Calculated properties

We ran SCAN on SrIn2P2 (P63/mmc) and found that its electron band mass is 0.10 m_e.

We ran PET-OMat-S (machine-learned potential) on Zr2CSn MAX phase (P6_3/mmc) (+1.5% biaxial strain in the (0001) plane) and found that its mean atomic volume is 18.6 Å^3/atom.

When ordered InSe0.125S0.5Te0.375 (Cmm2) is calculated with PET-MAD-S 1.6 (machine-learned potential) (remark: without LO-TO splitting), the highest Γ-point phonon frequency is 312 cm-1.

When a sheet of As2Se3 (-1.2% uniaxial strain in its plane, at right angles to a shortest lattice vector) is calculated with DFT (r2SCAN), the E_vac − E_VBM is 5.38 eV.

When TiSn3O8 (I-42m) is calculated with GW (G0W0 from PBE), the calculated Eg (direct) is 2.827 eV.

When CdSiMoO6 (P312) (+1.2% uniaxial strain along [1-100]) is calculated with PET-OMat-S+D3(BJ) (machine-learned potential), the mean atomic volume is 11.4 Å^3/atom.

When InAlP2 (P3m1) (on the lattice of InAlAs2) is calculated with DFT (PBEsol), the C33 is 110.1 GPa, the C44 is 30.55 GPa, the νH is 0.186, the polycrystalline P-wave velocity is 5.272 km s⁻¹, the polycrystalline shear wave velocity is 3.273 km s⁻¹ and the Debye temperature (elastic) is 365.3 K.

When Nb2SrBa3O9 (P-3m1) (-1.5% biaxial strain in the (0001) plane) is calculated with DFT-LDA, the strain energy is 4.147 meV per atom and the average of the two in-plane principal stresses (tension taken as positive) is -3.014 GPa.

We ran LAK on NbAlO4 (P2_1/c) (remark: doubtful: it includes the strain energy of another functional's geometry) and found that its ΔEf is -2.81 eV atom⁻¹.

When ordered Ba0.5Sr0.5HfO3 (P4/mmm) (+1.5% biaxial strain in the (110) plane) is calculated with HSE06@PBE, the calculated Eg (direct) is 5.516 eV.

When ordered W0.75Mo0.25S0.5Se1.5 (P3m1) (+1.2% uniaxial strain along [11-20]) is calculated with PBE+D3(BJ) (remark: doubtful), the electron band mass is 0.54 m_e.

We ran DFT (r2SCAN) on SrSe (Fm-3m) (+1.2% shear strain between [001] and [110]) and found that its direction-averaged hole mass mh (harmonic mean) is 0.471 m_e, its strain energy is 0.379 meV per atom and its shear stress is 0.278 GPa.

When ordered Hf0.5Zr0.5WMo (Imm2) is calculated with DFT-LDA, the mean atomic volume is 17.5 Å^3/atom.

We ran PET-OMat-S (machine-learned potential) on ordered Si0.5Ge0.5 (P3m1) (+1.5% uniaxial strain along [0001], other dimensions held) and found that its strain energy is 2.520 meV per atom and its axial stress under uniaxial loading (tensile positive) is 2.397 GPa.

When Mg2CdFeO4 (P4/mmm) is calculated with DFT (PBE), the magnetic moment per atom is 0.40 μ_B/atom.

When AlGaYN3 (Imm2) is calculated with DFT (PBEsol), the electron band mass is 0.20 m_e.